Computed values

At the HSE06 ΔSCF on r²SCAN+rVV10 geometries level, a C atom (in a molecule with no bond to the surface; bonded to 2 H and 2 C; one of 2 alike) of intact adsorbed BuPO3H2 on amorphous SiO2 with 4.1 Si-CH3 per nm² (coverage 0.69 per nm²) (remark: not checked against measurements; one small patch, and a learned potential made the glass) shows a core-level C 1s binding-energy shift (relative to C bonded to 2 H and 2 C in gaseous BuPO3H2, a mean over 2 such atoms) of -0.93 eV.